With PBEsol, we obtain for LiCuO in I4/mmm a crystallographic density Dx of 4.29 g/cm3.

Calculations on MgNiGa5 in P4/mmm with r2SCAN yield a crystallographic density Dx of 6.30 g/cm3, an energy above the convex hull of competing phases of 68 meV per atom, a cohesion energy of 3.09 eV per atom and an electronic DOS g(EF) of 0.30 per eV per atom.

With r2SCAN, we obtain for Li5TlO4 in P4_2/nmc a crystallographic density Dx of 4.91 g/cm3, an energy above the convex hull of competing phases of -24 meV per atom and a cohesion energy of 3.85 eV per atom.

With r2SCAN, we obtain for Co18Au20Ge3 in P-3 a crystallographic density Dx of 14.51 g/cm3, an energy above the convex hull of competing phases of 86 meV per atom, a cohesion energy of 3.96 eV per atom and an electronic DOS g(EF) of 0.53 per eV per atom.

Calculations on SiC in P42/mnm with r2SCAN yield a crystallographic density Dx of 3.10 g/cm3, an energy above the convex hull of competing phases of 84 meV per atom and a cohesion energy of 6.35 eV per atom. In the lab, SiC (3C, F-43m) shows a cohesive energy of 1239.9 kJ/mol (298 K, enthalpy of atomisation from thermochemical data). In the lab, SiC (phase not stated) shows a density of 3180 kg/m³.

With r2SCAN, we obtain for PrNiSiN in P4/nmm a crystallographic density Dx of 6.75 g/cm3, an energy above the convex hull of competing phases of -49 meV per atom and an electronic DOS g(EF) of 0.44 per eV per atom.

With r2SCAN, we obtain for Ba3PO4N in P2_1/c a crystallographic density Dx of 5.69 g/cm3, an energy above the convex hull of competing phases of 7 meV per atom and a cohesion energy of 5.48 eV per atom.

Calculations on Na3Ge5TaO14 in P321 with r2SCAN yield a crystallographic density Dx of 4.68 g/cm3, an energy above the convex hull of competing phases of 48 meV per atom and a cohesion energy of 5.12 eV per atom.

With r2SCAN+D4, we obtain for Ga6Sb5Se6 in P2 a crystallographic density Dx of 4.95 g/cm3 and an energy above the convex hull of competing phases of 43 meV per atom.

With r2SCAN, we obtain for Ni6SiTe2 in I4mm a crystallographic density Dx of 8.31 g/cm3, a cohesion energy of 4.38 eV per atom and an electronic DOS g(EF) of 0.548 per eV per atom.

Calculations on TiVB2C in R-3m with r2SCAN yield a crystallographic density Dx of 5.08 g/cm3, an energy above the convex hull of competing phases of 35 meV per atom, a cohesion energy of 6.75 eV per atom and an electronic DOS g(EF) of 0.22 per eV per atom.

With r2SCAN+rVV10, we obtain for AuGeAsTe in R3m a crystallographic density Dx of 7.25 g/cm3, an energy above the convex hull of competing phases of 179 meV per atom, a cohesion energy of 3.27 eV per atom and an electronic DOS g(EF) of 0.28 per eV per atom.

With r2SCAN, we obtain for BaGeN2 in Cmce a crystallographic density Dx of 5.96 g/cm3, an energy above the convex hull of competing phases of -85 meV per atom and a cohesion energy of 4.56 eV per atom.

With r2SCAN+rVV10, we obtain for Sc2TeO6 in P321 a crystallographic density Dx of 4.92 g/cm3, an energy above the convex hull of competing phases of -72 meV per atom and a cohesion energy of 5.88 eV per atom.

With r2SCAN, we obtain for Pt5Ga3 in Pmma a crystallographic density Dx of 16.21 g/cm3, an energy above the convex hull of competing phases of 48 meV per atom, a cohesion energy of 5.18 eV per atom and an electronic DOS g(EF) of 0.23 per eV per atom.

With r2SCAN, we obtain for LiMgAlP2 in Pna2_1 a crystallographic density Dx of 2.12 g/cm3, an energy above the convex hull of competing phases of 100 meV per atom and a cohesion energy of 3.47 eV per atom.

With r2SCAN+rVV10, we obtain for Hf2TaCl in R-3m a crystallographic density Dx of 11.50 g/cm3, an energy above the convex hull of competing phases of 206 meV per atom, a cohesion energy of 6.32 eV per atom and an electronic DOS g(EF) of 0.76 per eV per atom.

Calculations on Gd3YO6 in R-3 with r2SCAN yield a crystallographic density Dx of 7.00 g/cm3, an energy above the convex hull of competing phases of 15 meV per atom and a cohesion energy of 7.07 eV per atom.

Calculations on Zr8CTe6 in C2/m (no spin) with r2SCAN yield a crystallographic density Dx of 6.44 g/cm3, a cohesion energy of 5.38 eV per atom and an electronic DOS g(EF) of 0.564 per eV per atom.

With r2SCAN, we obtain for Cs2B6H6 in Fm-3m a crystallographic density Dx of 2.55 g/cm3, an energy above the convex hull of competing phases of 28 meV per atom and a cohesion energy of 4.12 eV per atom.

Calculations on lithium bismuthate in Pnna with r2SCAN yield a crystallographic density Dx of 7.18 g/cm3, an energy above the convex hull of competing phases of 12 meV per atom and a cohesion energy of 3.81 eV per atom.

Calculations on ScNiCu2 in Pmmn with r2SCAN yield a crystallographic density Dx of 7.19 g/cm3, an energy above the convex hull of competing phases of 44 meV per atom, a cohesion energy of 4.38 eV per atom and an electronic DOS g(EF) of 0.39 per eV per atom.

With r2SCAN+rVV10, we obtain for Be3TeSe2 in Cmc21 a crystallographic density Dx of 4.61 g/cm3, an energy above the convex hull of competing phases of 31 meV per atom and a cohesion energy of 4.01 eV per atom.

Calculations on Zr12Au4C9Bi6 in P-31m with r2SCAN yield a crystallographic density Dx of 9.36 g/cm3, an energy above the convex hull of competing phases of 73 meV per atom, a cohesion energy of 5.98 eV per atom and an electronic DOS g(EF) of 0.15 per eV per atom.

With r2SCAN, we obtain for Tl2MgO4 in P4_122 a crystallographic density Dx of 8.64 g/cm3, an energy above the convex hull of competing phases of 19 meV per atom and a cohesion energy of 3.85 eV per atom.

Calculations on Sc4Cr5MoO24 in P2_12_12 with r2SCAN+rVV10 yield a crystallographic density Dx of 2.81 g/cm3, an energy above the convex hull of competing phases of 0 meV per atom and a cohesion energy of 5.70 eV per atom.

With r2SCAN, we obtain for yttrium diselenide in Immm a crystallographic density Dx of 5.29 g/cm3, an energy above the convex hull of competing phases of 34 meV per atom and a cohesion energy of 4.87 eV per atom.

Calculations on Nb2O5 in P21/c with r2SCAN yield a crystallographic density Dx of 4.80 g/cm3, an energy above the convex hull of competing phases of 35 meV per atom and a cohesion energy of 6.72 eV per atom. In the lab, Nb2O5 (phase not stated) shows a density of 4.47 g/cm³ and a cohesive energy of 6.79 eV per atom.

Calculations on TmAlO3 in Pnma with r2SCAN yield a crystallographic density Dx of 8.18 g/cm3 and an energy above the convex hull of competing phases of 0 meV per atom.

With r2SCAN, we obtain for Sc2MoGaC2 in P6_3/mmc a crystallographic density Dx of 5.50 g/cm3, an energy above the convex hull of competing phases of 43 meV per atom, a cohesion energy of 5.86 eV per atom and an electronic DOS g(EF) of 0.31 per eV per atom.

Calculations on TiVMoN3 in P-6 with r2SCAN yield a crystallographic density Dx of 6.59 g/cm3, an energy above the convex hull of competing phases of 71 meV per atom, a cohesion energy of 6.11 eV per atom and an electronic DOS g(EF) of 0.20 per eV per atom.

Calculations on lithium aluminum disulfide in P-4m2 with r2SCAN+rVV10 yield a crystallographic density Dx of 2.11 g/cm3 and a cohesion energy of 4.33 eV per atom.